PBEsol on HSE06 geometries predicts that Mg on Ti's site next to interstitial H in rutile TiO2 in P42/mnm (charge 0, spin 1/2, about C1 symmetry, nucleus: Ti with 6 O at 1.84 to 2.09 Å, 2.09 Å from the atom with the most spin) (remark: this charge is never the stable one) has an isotropic hyperfine parameter a for ⁴⁷Ti of 2.29 MHz, a ⁴⁷Ti anisotropic hyperfine coupling b (A∥ = a + 2b) of -0.11 MHz, a CQ(⁴⁷Ti) of -20.1 MHz and a N↑ − N↓ in the atom's Voronoi cell of -0.018 electrons.